Q: What does scalar-relativistic Hartree-Fock give for an isolated pair of neutral He and Ga atoms (lowest electronic state found, spin-unrestricted) (remark: unlike r2SCAN's)?
A: The number of excess majority-spin electrons at a distance of 0.6 Å is 3 and the number of excess majority-spin electrons at a distance of 0.7 Å is 3.

Q: What does ωB97M(2)//PBE0-D3(BJ) give for the gas-phase reaction Te(OiPr)2 + H2O → Te(OH)(OiPr) + iPrOH (remark: not checked against measurements)?
A: The enthalpy of reaction at 298 K is 16.1 kJ/mol.

Q: What does DFT-HSE06 give for Y_Si in β-Si₃N₄ [P6₃/m] (charge -1) (remark: its small supercell probably lowers the symmetry)?
A: The on-site force constant of Y along the softest direction is 20.8 eV/Å², the intermediate principal on-site spring constant k_mid of yttrium is 25.3 eV/Å² and the largest eigenvalue of the on-site force-constant matrix of Y is 31.5 eV/Å².

Q: What does harmonic transition-state theory on r2SCAN+rVV10//rev-vdW-DF2 give for the reaction RuCp2* + O* → Ru(Cp)* + cyclo[CH(O)CHCHCHCH]* on Ru(0001) (remark: the same calculation in rev-vdW-DF2 missed its lab check on barriers; the path may rise further; only an estimate, as no saddle converged)?
A: The log10(k_f/s⁻¹) at 200 °C, per site at unit coverages is -1.5, the log10(k_f/s⁻¹) at 300 °C, per site at unit coverages is 0.9, the log10(k_f/s⁻¹) at 400 °C, per site at unit coverages is 2.6 and the lg(k_rev/s⁻¹) at 300 °C, site-normalised, unit coverages is -5.9.

Task: estimate the harmonic transition-state theory on rev-vdW-DF2 result for the reaction AlH(CH3)* → AlH* + CH3* on Al/Ir-terminated IrAl(110) (remark: this method missed its lab check on barriers; a bond is so stretched that an adsorbate may be little more than its pieces; the barrier may be far too high, as the path may not begin at the reactant's lowest pose; an earlier saddle may be higher).
Answer: base-10 logarithm of the forward reaction rate constant in s⁻¹ at 200 °C -3.4, base-10 logarithm of the forward reaction rate constant in s⁻¹ at 300 °C -0.8 and base-10 logarithm of the forward reaction rate constant in s⁻¹ at 400 °C 1.0

Q: What does transition-state theory on ωB97M-V//r2SCAN+rVV10 give for H2 adsorbed on a full inhibitor layer of (dimethylamino)trimethylsilane (bound by SiMe3(NMe2) + H* → SiC3H9* + C2H7N; 3.9 per nm²) on amorphous Ta₂O₅ with 4.7 OH per 100 Å² of surface (1.27 nm² cell) (remark: r2SCAN+rVV10 missed its lab check on layers' densities and losses; one patch of a glass that a learned potential made; the slab has a lower form)?
A: The common logarithm of k_des in s⁻¹ for the molecularly adsorbed species leaving intact at 150 °C is 12.2, the common logarithm of k_des in s⁻¹ for the molecularly adsorbed species leaving intact at 250 °C is 12.2, the common logarithm of k_des in s⁻¹ for the molecularly adsorbed species leaving intact at 350 °C is 12.2 and the common logarithm of k_des in s⁻¹ for the molecularly adsorbed species leaving intact at 450 °C is 12.2.

Q: What does DD-PBE0 on HSE06 geometries give for a Fe_Ga-Vac_N pair in wurtzite GaN (charge +1, spin 5/2, about Cs symmetry, nucleus: Ga with 4 N at 1.94 to 1.96 Å, 3.19 Å from the atom with the most spin, mean of 2 alike)?
A: The nuclear quadrupole coupling constant (NQCC) of gallium-69 is 6.88 MHz and the atomic spin population (Voronoi partitioning) is 0.011 electrons.

Q: What does LAK on r2SCAN geometries give for an O atom (bonded to 3 In; 2.65 Å from the defect) at interstitial H (charge -1; as a hydroxyl; nearest metals Ga at 2.3 Å, Zn at 2.5 Å, In at 2.7 Å, In at 2.8 Å and Zn at 2.8 Å) in amorphous In-Ga-Zn oxide (In:Ga:Zn = 2:1:1) (remark: such values missed their lab check; a learned potential made the glass; it may ionize in a larger cell; metals trap two of the electrons, and in HSE06 such forms are almost never as stable as charge +1; includes a lasting rearrangement of the glass)?
A: The nuclear quadrupole coupling constant C_Q of ¹⁷O is 4.08 MHz.

Q: What does DD-PBE0 give for H_i defect in amorphous In-Ga-Zn oxide, cation ratio In:Ga:Zn = 5:1:6 (remark: a learned potential made the glass; not checked against measurements; some of its traps are shallow in r2SCAN, and may ionise in a larger cell)?
A: The standard deviation over samples of the +1/-1 transition level, between each charge's most stable site is 0.12 eV.

Task: estimate the HISS result for V_O near the SiO₂/Si(001) interface, model 2 (1.4 Å into the Si from interface 1, total charge 0, reaction: Si-Si + HF → Si-F + H-Si) (remark: one path at one site in one model; may include a change elsewhere in the stack; not checked against measurements).
Answer: E_a (forward) 1.76 eV, reverse reaction barrier 2.17 eV and ΔE = E_final − E_initial -0.41 eV

Task: estimate the rev-vdW-DF2 result for atomic Ir adsorbed on Ir(111) (remark: this method missed its lab check).
Answer: E_f vs. bulk Ir 1.83 eV

Task: estimate the r2SCAN+rVV10 result for one HF molecule on free-standing monolayer h-BN with a ten-atom hole (two fused rings) whose 8 rim atoms each carry one H (the relaxed defect's two sides differ, and one is called the upper) (remark: r2SCAN+rVV10 missed its lab check on the few such cases measured).
Answer: adsorption energy (in its physisorption well on the upper side, negative if bound) -0.350 eV and barrier to pass through the sheet from its physisorption well on the upper side 0.046 eV

Q: What does DFT-PBEsol give for (Zn, F) co-doped anatase TiO₂ (1 Zn_Ti + 2 F_O in 8 f.u.) (lowest arrangement found, stress-free) (remark: the same calculation in r2SCAN+rVV10 missed its lab check; these methods wrongly put other TiO2 phases below rutile)?
A: The ΔE_tot w.r.t. the rutile-type phase is 5.5 meV per formula unit.

Q: What does PBE0-D3(BJ) give for the gas-phase reaction GaBr3(PH3) → GaBr3 + PH3?
A: The Ga-P internuclear distance to the outgoing ligand in the undissociated reactant is 2.476 angstrom, the total Wiberg-Mayer bond order to the dissociating ligand is 0.56, the relaxed stretching force constant of the bond being broken is 67 N/m, the Bader charge of the leaving ligand in the reactant is 0.21 e and the ΔE_elec for dissociation into unrelaxed fragments is 107 kJ/mol.

Q: What does RPBE give for an isolated Ru adatom on Pt(111) (remark: the same calculation in r2SCAN+rVV10 missed its lab check on metal adatoms)?
A: The ΔE_ads from the free atom (negative = exothermic) is -4.066 eV.

Task: estimate the r2SCAN+rVV10//rev-vdW-DF2 result for solid Co(cod)(C5H5) (molecular crystal, space group P21/c, 4 formula units per primitive cell) (remark: the same calculation in rev-vdW-DF2 missed its lab check on differences between like compounds).
Answer: static energy of sublimation ΔE_sub, phonons and molecular vibrations excluded 110.3 kJ/mol and ΔH_sub(298 K) 104.6 kJ/mol